Simulation summary

Task: estimate the r2SCAN meta-GGA result for the Mössbauer signal from 119Sn nuclei in BiSn2Ca5 [I4/mcm].
Answer: Sn isomer shift δ (vs. CaSnO3 or SnO2) 1.85 mm/s, Sn quadrupole splitting -1.81 mm/s, Vzz(Sn) 21.7 ×10²¹ V/m² and EFG asymmetry parameter η at the Sn site 0.24

Task: estimate the r2SCAN+rVV10 result for C20H14N6PdS4 [P-1].
Answer: average Bader volume of Pd 18.7 Å³, average Bader volume of C 9.7 Å³, average Bader volume of N 18.7 Å³, average Bader volume of H 5.8 Å³ and average Bader volume of S 25.6 Å³

Q: What does r2SCAN + spin-orbit coupling give for Sn2Sr5Te2 [Cmce]?
A: The valence-band spin splitting is 0.00 meV, the spin-splitting parameter α of the valence band is 0.00 eV Å, the conduction-band spin splitting is 0.00 meV and the spin-splitting coefficient α for conduction electrons is 0.00 eV Å.

Task: estimate the r2SCAN meta-GGA result for Pd3Ge [Cmcm].
Answer: average Bader volume of Pd 16.0 Å³ and average Bader volume of Ge 11.9 Å³

Task: estimate the r2SCAN meta-GGA result for Al4CoY2Ge2 [I4/mmm].
Answer: Vzz(Y) 1.74 ×10²¹ V/m², EFG asymmetry parameter η at the Y site 0.00, Vzz(Co) 2.32 ×10²¹ V/m², EFG asymmetry parameter η at the Co site 0.00, absolute value of the nuclear quadrupole coupling constant of cobalt 23.5 MHz and max. NQR freq. (Co) 5.04 MHz

Q: What does r2SCAN+rVV10 give for Sn2InSe3 [Immm]?
A: The R at λ = 450 nm is 58 %, the R at λ = 550 nm is 58 %, the R at λ = 633 nm is 54 % and the R at λ = 650 nm is 53 %.

Q: What does r2SCAN meta-GGA give for GdLa7O12 [I212121]?
A: The shear modulus is 43.9 GPa, the modulus of elasticity in tension is 118 GPa, the Poisson's coefficient ν is 0.34, the crystallographic density Dx is 6.08 g/cm³, the bulk modulus B is 121 GPa and the universal anisotropy is 0.17.

Q: What does r2SCAN shifted to the HSE06 gap give for Sr3SiP4 [Pnma]?
A: The RI (long-wavelength limit) is 3.09, the ion-clamped dielectric constant is 9.56, the n(589 nm) is 4.16, the long-wavelength birefringence is 0.326, the birefringence value (Δn) at λ = 589 nm is 1.116 and the lowest photon energy with direct absorption coefficient α_dir ≥ 1 μm⁻¹ is 1.98 eV.

Q: What does HSE06 hybrid DFT give for ordered Sr0.5Ca0.5YTe2 [P2/m]?
A: The calculated band gap in the presence of spin-orbit coupling is 0.00 eV.

Q: What does r2SCAN+U give for VSF3 [P21/c]?
A: The C44 is 23.7 GPa, the C55 is 23.0 GPa, the C66 is 20.6 GPa, the C15 is 3.5 GPa, the C25 is 7.8 GPa and the C35 is -13.1 GPa.

Task: estimate the r2SCAN meta-GGA result for ordered Rb0.5K0.5SbO2 [C2].
Answer: cell volume per atom 20.1 Å3/atom

Q: What does r2SCAN+rVV10 shifted to the HSE06 gap give for BaSiSe3 [P21/c]?
A: The lowest photon energy with direct absorption coefficient α_dir ≥ 1 μm⁻¹ is 3.32 eV, the calculated onset–gap separation (E_onset − E_gap) is 0.11 eV, the lowest photon energy with direct absorption coefficient α_dir ≥ 10 μm⁻¹ is 3.86 eV, the direct contribution to the absorption coefficient at 589 nm is 0.00 per μm and the ideal solar cell efficiency for a 0.5 μm thick absorber with direct absorption only is 2.0 %.